| crystal | case | functional | remark | result |
|---|---|---|---|---|
| SiH2I2* → SiHI2* + H* on Br-precovered, Si-terminated tetragonal MoSi2(112) (6.5 Br/nm²) | slab area 1.24 × 10⁻¹⁴ cm² per cell | r2SCAN+rVV10//rev-vdW-DF2 | the same calculation in rev-vdW-DF2 missed its lab check on clean surfaces' barriers; the surface itself rearranges; the layer rearranges into a higher form than its reference, and a lower one may exist; the layer has a lower arrangement that the search missed | transition-state energy relative to the separately adsorbed products 1.48 eV |
| surface reaction N2O(ads) → N2(ads) + O(ads) on Mo(110) precovered with 2.3 ethylcyclopentadienyl groups per nm² | slab area 1.75 × 10⁻¹⁴ cm² per cell | r2SCAN+rVV10//rev-vdW-DF2 | the same calculation in rev-vdW-DF2 missed its lab check on clean surfaces' barriers | transition-state energy relative to the separately adsorbed products 3.13 eV; ETS relative to the gas-phase reactant -3.36 eV |